First-principles data

Formula	System	Method	Remark	Result
oxygen vacancy in amorphous mixed In–Ga oxide, metal ratio In:Ga = 3:1	sample #6, 180 atoms	r²SCAN + transition-state theory	a learned potential made the glass; not checked against measurements; corrected for the glass's own relaxation	log10 of the diffusion pre-exponential factor D0 in cm²/s, charge state +2, 100 to 400 °C -0.3
interstitial H in amorphous In-Ga-Zn oxide (In:Ga:Zn = 5:1:6)	162-atom sample no. 1	r²SCAN + transition-state theory	a learned potential made the glass; the activation energy is too high, to judge by measurements	log10 of the diffusion pre-exponential factor D0 in cm²/s, charge state +1, 100 to 400 °C -1.1
H_i defect in amorphous In-Ga-Zn oxide, cation ratio In:Ga:Zn = 3:2:1	sample #3, 174 atoms	DD-PBE0 + transition-state theory with r²SCAN prefactors	a learned potential made the glass; the activation energy is too high, to judge by measurements	log10 of the diffusion pre-exponential factor D0 in cm²/s, charge state +1, 100 to 400 °C -0.2
H interstitial defect in amorphous InGaZnO4	sample #2, 168 atoms	HSE06 (relaxed in HSE06) + transition-state theory with r²SCAN prefactors	a learned potential made the glass; the activation energy is too high, to judge by measurements	log10 of the diffusion pre-exponential factor D0 in cm²/s, charge state +1, 100 to 400 °C -2.3